A gain peak (mostly the antisymmetric C-H stretch of CH3 bonded to N; the 3rd highest in wavenumber of 3 such) in the infrared difference spectrum (after less before, reacting groups only, field normal to the surface, 20 cm-1 line width) of the step O-H* + HfCp(NMe2)3 → O-Hf(NMe2)3* + CpH on α-cristobalite SiO2(101) with a single-silanol density of 4.9 nm⁻² (A_cell = 1.6 nm²) was studied in r²SCAN+rVV10 (remark: such values missed their lab check in r2SCAN+rVV10; the product may have lower forms), where its harmonic wavenumber equals 2964 cm-1.